DFT results

## tetragonal AuAl (P4/nmm, no. 129), neutral C interstitial, 32-atom host supercell, Al-rich regime
DFT-PBEsol results
formation enthalpy: 2.82 eV

## triclinic Ge2SbS3 (P-1, no. 2), neutral Ge vacancy (3-fold site), 36-atom supercell
r2SCAN+SOC results
density of states N(E) averaged over approximately EF ± 0.4 eV: 0.206 states/eV per atom

## trigonal SrMn2F6(10-11) (P-31m, no. 162), slab thickness = 14.0 Å
DFT (r2SCAN) results
remark: doubtful: the result may have an error that comes from the set-up or the analysis
largest on-site spin moment: 4.430 μB

## monoclinic Sr2ScSbO6(010) (P21/c, no. 14), slab thickness = 8.5 Å
hybrid DFT (HSE06) results
electron affinity: 3.09 eV

## monoclinic Rb2BaSn2Se4(010) (C2/m, no. 12), slab thickness = 8.5 Å
TASK results
electron affinity: 1.70 eV

## tetragonal TaMo3W2Al2 (I4mm, no. 107)
hybrid DFT (HSE06) results
density of states N(E) averaged over approximately EF ± 0.4 eV: 0.513 states/eV per atom
G_VRH: 96.80 GPa
Hill Young's modulus EH: 255.9 GPa
maximum zone-centre vibrational frequency of the computational cell: 349.0 cm^-1
formation energy referenced to the P4/mmm phases of Ta2WAl and Mo2WAl: 22.45 meV per atom
polycrystalline Poisson's ratio ν (Hill average): 0.322

## tetragonal ordered HgS0.5Se0.5 (I-42d, no. 122)
DFT (r2SCAN) results
lattice parameter a: 6.057 Å
c: 12.10 Å
volumetric mass density: 7.667 g/cm³
mean nearest-neighbour distance: 2.597 Å
minimum distance between any two atoms: 2.571 Å

## Ir3Rh3Pt (R-3), (10-11) surface, 11.2 Å film
DFT (r2SCAN) results
density of states N(E) averaged over approximately EF ± 0.2 eV: 1.245 states/eV per atom

## hexagonal Sc3ZnN2 (P63/mmc, no. 194), Mg replacing Zn, 1 in every 8 substituted
DFT (r2SCAN) results
density of states N(E) averaged over approximately EF ± 0.4 eV: 0.473 states/eV per atom

## rhombohedral HfTa2VC3 (R3m, no. 160), neutral C vacancy (next to 6 Ta), pure-element reservoirs, 28-atom supercell
DFT-PBEsol results
formation enthalpy: 0.38 eV

## tetragonal Ca2Rh3AlSi4 (P-4m2, no. 115), neutral Rh vacancy (5-fold site), 30-atom supercell
DFT (r2SCAN) results
average displacement of first-nearest-neighbor atoms away from the defect site: -0.021 Å
largest displacement of a host atom: 0.392 Å

## hexagonal Sc2HfB6 (P6/mmm, no. 191), neutral C interstitial, pure-element reservoirs, 27-atom supercell
hybrid DFT (HSE06) results
remark: doubtful: it includes the strain energy of another functional's geometry
formation enthalpy: 3.62 eV